compound & space group & case & theory & remark & formation energy per atom [eV/atom] & lab value \\
\hline
Ca1 O2 Sn1 & P4mm & - & SevenNet-l3i5+D3(BJ) (machine-learned potential) & - & -2.02 & - \\
AlB2-type VB$_{2}$ & P6/mmm & - & BLYP & - & -0.62 & formation enthalpy -203.9 kJ/mol (hexagonal) \\
Co1 Mn7 O12 & R$\bar{3}$ & - & PBE+U & - & -1.80 & - \\
Al2 Ta1 Ti1 & Amm2 & - & SevenNet-l3i5 (machine-learned potential) & - & -0.34 & - \\
brookite TiO2 & Pbca & - & GGA-PBE & - & -3.01 & formation enthalpy -941.8 kJ/mol, or -3.254 eV/atom (brookite, 298 K) \\
Ba1 H1 Sc1 Si1 & P$\bar{6}$m2 & - & PET-OMat-S (machine-learned potential) & - & -0.44 & - \\
PdTa2S4Se2 & - & sheet & r²SCAN & doubtful: it includes the strain energy of another functional's geometry & -0.89 & - \\
SrNiO2 & Pnma & - & GGA-PBEsol & - & -1.73 & - \\